DFT results

crystal & symmetry & system & method & formation energy [eV] \\
\hline
B$_{4}$GaP$_{5}$ & R3m, no. 160 & neutral gallium self-interstitial, 40-atom cell, chemical potentials of the pure elements & SevenNet-0 (machine-learned potential) & 2.09 \\